Simulation summary

## GaW<sub>2</sub>C (P6<sub>3</sub>/mmc, no. 194)
DFT-r2SCAN results
remark: without LO-TO splitting
highest optical phonon frequency at Γ: 620 cm⁻¹

## In<sub>2</sub>SeI<sub>4</sub> (I4/mmm, no. 139)
PET-OMat-S (machine-learned potential) results
V/N: 43 A^3/atom

## PdTi<sub>2</sub>N (P6<sub>3</sub>/mmc, no. 194)
HISS results
mean density of states in a window of roughly ±0.2 eV centred on E<sub>F</sub>: 0.527 states/eV per atom

## PbCaSr<sub>2</sub>Te<sub>4</sub> (P2/m, no. 10)
DFT (LDA) results
remark: without LO-TO splitting
highest optical phonon frequency at Γ: 183 cm⁻¹

## yttrium orthoaluminate (P2<sub>1</sub>/m, no. 11)
PET-OMAD-S (machine-learned potential) results
G<sub>VRH</sub>: 58.87 GPa
modulus of elasticity (Hill average): 154.7 GPa
VRH Poisson's ratio: 0.314
polycrystalline longitudinal sound velocity: 7.283 km s⁻¹
polycrystalline transverse sound velocity: 3.792 km s⁻¹
Debye temperature (elastic): 533.3 K
experiment: YAlO3 (perovskite structure, Pnma): longitudinal speed of sound = 8.12 km/s (polycrystal), transverse speed of sound = 4.57 km/s (polycrystal)

## Li<sub>7</sub>O<sub>2</sub>I<sub>3</sub> (I4/mmm, no. 139)
DFT-PBEsol results
remark: doubtful: two programs disagree under PBEsol
harmonic average of the effective mass of holes over crystal directions: 1.764 m_e

## Ag<sub>2</sub>Pt (Cmcm, no. 63)
DFT-PBEsol results
mean density of states in a window of roughly ±0.2 eV centred on E<sub>F</sub>: 0.307 states/eV per atom
orientationally averaged unscreened plasma frequency: 5.339 eV
direction-averaged resistivity scaling figure of merit (ρ<sub>0λ</sub>): 14.50 10⁻¹⁶ Ω m²

## CaSrSb<sub>4</sub> (P-1, no. 2)
r2SCAN-L results
V/N: 31 A^3/atom

## Sn<sub>2</sub>CaSrO<sub>6</sub> (Amm2, no. 38)
PBEsol+D3(BJ) results
V/N: 12 A^3/atom

## baddeleyite-type hafnium oxide
DFT-r2SCAN results
lowest ω<sub>opt</sub>(Γ) (< 0 if imaginary): 116.1 cm⁻¹
lattice thermal conductivity (κ<sub>xx</sub> + κ<sub>yy</sub> + κ<sub>zz</sub>)/3 at room temperature: 12.71 W/m-K
average κ<sub>L</sub> at room temperature (isotopically pure): 12.76 W/m-K
experiment: thermal conductivity = 1.14 W/(m K) (monoclinic)

## Zr2MgAl (Cmmm)
DFT-PBEsol results
polycrystalline longitudinal sound velocity: 5.535 km s⁻¹
polycrystalline transverse sound velocity: 3.027 km s⁻¹
Debye temperature (elastic): 370.7 K

## Pb7Ge4Si (P3m1), on the lattice of Sn7Ge4Si
HSEsol+SOC results
mean density of states in a window of roughly ±0.4 eV centred on E<sub>F</sub>: 0.155 states/eV per atom

## Ga<sub>2</sub>PtMg<sub>6</sub> (P-62m, no. 189)
optB88-vdW results
calculated bandgap: 0.0 eV

## NiMn<sub>2</sub>Si (P4/mmm, no. 123)
DFT-PBEsol results
calculated bandgap: 0.0 eV

## PtHf<sub>2</sub>Se<sub>4</sub>Te<sub>2</sub> (P3m1, no. 156)
rev-vdW-DF2 results
mean density of states in a window of roughly ±0.2 eV centred on E<sub>F</sub>: 0.153 states/eV per atom

## CdSb<sub>2</sub> (I4<sub>1</sub>22, no. 98), -1.5% (110) biaxial strain
MACE-MPA-0 (machine-learned potential) results
lowest ω<sub>opt</sub>(Γ) (< 0 if imaginary): 26.03 cm⁻¹